Calculated properties

the gas-phase reaction Al(OMe)3 + NH3 → Al(NH2)(OMe)2 + MeOH was studied in transition-state theory on PBE0-D3(BJ) (remark: not checked against measurements; the saddle lies below the separated products; the reactants first form a complex; the barrier from the reactants' complex may be much higher), where its log10(k$_{obs}$/s⁻¹) under pseudo-first-order conditions, 100 Pa co-reactant, 200 °C equals 4.0, its log10(k$_{obs}$/s⁻¹) under pseudo-first-order conditions, 100 Pa co-reactant, 300 °C equals 4.8 and its log10(k$_{obs}$/s⁻¹) under pseudo-first-order conditions, 100 Pa co-reactant, 400 °C equals 5.4.

Within r2SCAN+rVV10//rev-vdW-DF2, CHCOH(ads) on Rh(211) (remark: the same calculation in rev-vdW-DF2 missed its lab check on binding energies; the slab's lower magnetic state isn't used) is found to have an adsorption Gibbs free energy ΔG$_{ads}$(T, p) at T = 200 °C and p = 10 Pa, harmonic approximation of -2.82 eV, an adsorption Gibbs free energy ΔG$_{ads}$(T, p) at T = 300 °C and p = 10 Pa, harmonic approximation of -2.54 eV and an adsorption Gibbs free energy ΔG$_{ads}$(T, p) at T = 400 °C and p = 10 Pa, harmonic approximation of -2.25 eV.

the gas-phase reaction In(nacnac)3 → In(nacnac)2 + nacnac (nacnac: N,N'-dimethyl-2,4-pentanediiminato) was studied in a collision-limit estimate on ωB97M(2)//PBE0-D3(BJ) (remark: not checked against measurements), where its common logarithm of an upper bound on the high-pressure-limit rate constant in s⁻¹ at 200 °C equals -16.5, its common logarithm of an upper bound on the high-pressure-limit rate constant in s⁻¹ at 300 °C equals -9.6 and its common logarithm of an upper bound on the high-pressure-limit rate constant in s⁻¹ at 400 °C equals -4.8.

Within harmonic transition-state theory on RPBE//rev-vdW-DF2, the reaction Cu(hfac)2* → Cu(CF3C(O)CC(CF3)O)(hfac)* + H* on Cu(111) (hfac: hexafluoroacetylacetonate) (remark: the barrier may be too low, as DFT didn't follow the whole path; the reactant is unbound in this method, so this means little) is found to have a lg(k$_{fwd}$/s⁻¹) at 200 °C of -2.8, a lg(k$_{fwd}$/s⁻¹) at 300 °C of -0.1 and a lg(k$_{fwd}$/s⁻¹) at 400 °C of 1.8.